First-principles data

Zr2TaSb [P4/mmm]
functional: SOGGA
volume: 20 Å³/atom